First-principles data

| formula | space group | method | remark | result |
|---|---|---|---|---|
| BaFe2O4 | Cmc21 | r²SCAN+U and HSE06 | signs depend on the cell's orientation | e15 coefficient -0.01 C m⁻²; e24 coefficient 0.01 C m⁻²; e31 coefficient 0.06 C m⁻²; e32 coefficient -0.07 C m⁻²; e33 coefficient 0.67 C m⁻² |
| Ba4Zn3F14 | P-62m | r2SCAN | signs depend on the cell's orientation | e11 coefficient -0.32 C m⁻² |
| Hf2(PO4)2(SO4) | Cc | r2SCAN | signs depend on the cell's orientation | e11 coefficient 0.13 C m⁻²; e12 coefficient 0.05 C m⁻²; e13 coefficient 0.04 C m⁻²; e15 coefficient -0.04 C m⁻²; e24 coefficient 0.07 C m⁻²; e26 coefficient 0.03 C m⁻² |
| Al11O15N | P1 | r2SCAN | signs depend on the cell's orientation | e11 coefficient 0.02 C m⁻²; e12 coefficient 0.01 C m⁻²; e13 coefficient 0.02 C m⁻²; e14 coefficient 0.02 C m⁻²; e15 coefficient -0.03 C m⁻²; e16 coefficient 0.17 C m⁻² |
| NiCoV4O12 | P1 | r²SCAN+U and HSE06 | signs depend on the cell's orientation | e11 coefficient 0.04 C m⁻²; e12 coefficient 0.01 C m⁻²; e13 coefficient 0.02 C m⁻²; e14 coefficient 0.00 C m⁻²; e15 coefficient 0.03 C m⁻²; e16 coefficient -0.02 C m⁻² |
| CaMg2Al2N4 | Cm | r2SCAN | signs depend on the cell's orientation | e11 coefficient 0.97 C m⁻²; e12 coefficient -0.35 C m⁻²; e13 coefficient -0.73 C m⁻²; e15 coefficient -0.70 C m⁻²; e24 coefficient -0.32 C m⁻²; e26 coefficient 0.15 C m⁻² |
| AgAsO2 | C2 | r2SCAN | signs depend on the cell's orientation | e34 coefficient -0.02 C m⁻²; e36 coefficient 0.01 C m⁻² |
| Sr2BiAlTe5 | Cmc21 | r²SCAN+rVV10 and r²SCAN | signs depend on the cell's orientation | e15 coefficient 0.30 C m⁻²; e24 coefficient 0.02 C m⁻²; e31 coefficient 0.19 C m⁻²; e32 coefficient 0.50 C m⁻²; e33 coefficient -0.07 C m⁻² |
| TlVO2(SO4)·3H2O | P21 | r2SCAN | signs depend on the cell's orientation | e14 coefficient 0.03 C m⁻²; e16 coefficient -0.15 C m⁻²; e21 coefficient -0.09 C m⁻²; e22 coefficient -0.26 C m⁻²; e23 coefficient -0.17 C m⁻²; e25 coefficient 0.11 C m⁻² |
| Gd4Zr3O12 | P1 | r²SCAN and HSE06 | signs depend on the cell's orientation | e31 coefficient 0.03 C m⁻²; e32 coefficient -0.41 C m⁻²; e33 coefficient -0.54 C m⁻²; e34 coefficient 0.23 C m⁻²; e35 coefficient 0.02 C m⁻²; e36 coefficient 0.00 C m⁻² |
| NaBa4CuO4(CO3)2 | I-42m | r2SCAN | signs depend on the cell's orientation | e14 coefficient 0.73 C m⁻²; e36 coefficient 0.12 C m⁻² |
| SrAg2TiS4 | I222 | r2SCAN | signs depend on the cell's orientation | e14 coefficient 0.25 C m⁻²; e25 coefficient 0.20 C m⁻²; e36 coefficient 0.11 C m⁻² |
| alpha-eucryptite (LiAlSiO4) | R3 | r2SCAN | signs depend on the cell's orientation | e11 coefficient 0.00 C m⁻²; e14 coefficient 0.00 C m⁻²; e15 coefficient -0.04 C m⁻²; e22 coefficient 0.02 C m⁻²; e31 coefficient -0.06 C m⁻²; e33 coefficient 0.13 C m⁻² |
| Ag2InGaTe2Se2 | C2 | r²SCAN+rVV10 and r²SCAN | signs depend on the cell's orientation | e34 coefficient 0.24 C m⁻²; e36 coefficient 0.00 C m⁻² |
| argyrodite Li6O(PO4)Br | - | r2SCAN | signs depend on the cell's orientation | e14 coefficient 0.55 C m⁻² |
| MgV4O10 | Amm2 | r²SCAN+U and HSE06 | signs depend on the cell's orientation | e15 coefficient 0.29 C m⁻²; e24 coefficient -0.19 C m⁻²; e31 coefficient 0.00 C m⁻²; e32 coefficient -0.07 C m⁻²; e33 coefficient 0.02 C m⁻² |
| Sr3Cr2HfO9 | C2 | r²SCAN+U and HSE06 | signs depend on the cell's orientation | e34 coefficient -0.19 C m⁻²; e36 coefficient 0.27 C m⁻² |
| Li2B6O9F2 | Cc | r2SCAN | signs depend on the cell's orientation | e31 coefficient -0.08 C m⁻²; e32 coefficient -0.17 C m⁻²; e33 coefficient 0.03 C m⁻²; e35 coefficient 0.03 C m⁻² |
| BaCaMgBi2 | Cmc21 | r²SCAN+rVV10 and r²SCAN | signs depend on the cell's orientation | e15 coefficient 0.10 C m⁻²; e24 coefficient 0.21 C m⁻²; e31 coefficient -0.06 C m⁻²; e32 coefficient 0.42 C m⁻²; e33 coefficient -0.18 C m⁻² |
| ScInCrF6 | C2 | r²SCAN+U and HSE06 | signs depend on the cell's orientation | e14 coefficient -0.10 C m⁻²; e16 coefficient -0.06 C m⁻²; e21 coefficient 0.29 C m⁻²; e22 coefficient 0.50 C m⁻²; e23 coefficient 0.25 C m⁻²; e25 coefficient 0.08 C m⁻² |
| ZnGa2Te3S | P1 | r²SCAN+rVV10 and r²SCAN | signs depend on the cell's orientation | e21 coefficient -0.03 C m⁻²; e22 coefficient 0.06 C m⁻²; e23 coefficient 0.00 C m⁻²; e24 coefficient -0.01 C m⁻²; e25 coefficient -0.04 C m⁻²; e26 coefficient -0.02 C m⁻² |
| BaBS3 | P1 | r²SCAN+rVV10 and r²SCAN | signs depend on the cell's orientation | e21 coefficient 0.04 C m⁻²; e22 coefficient -0.04 C m⁻²; e23 coefficient -0.01 C m⁻²; e24 coefficient 0.07 C m⁻²; e25 coefficient -0.36 C m⁻²; e26 coefficient -0.02 C m⁻² |
| BaLaON | Pca21 | r2SCAN | signs depend on the cell's orientation | e15 coefficient 0.04 C m⁻²; e24 coefficient 0.08 C m⁻²; e31 coefficient 0.30 C m⁻²; e32 coefficient 0.34 C m⁻²; e33 coefficient -2.43 C m⁻² |
| BaGa2SiSe6 | P1 | r²SCAN+rVV10 and r²SCAN | signs depend on the cell's orientation | e31 coefficient -0.07 C m⁻²; e32 coefficient -0.05 C m⁻²; e33 coefficient -0.42 C m⁻²; e34 coefficient -0.24 C m⁻²; e35 coefficient -0.05 C m⁻²; e36 coefficient -0.11 C m⁻² |